Calculated properties

We ran LDA on Sn2MgBr6(10-10) (space group P-31m) (6.1 Å thick) and found that its surface energy is 0.26 J m-2.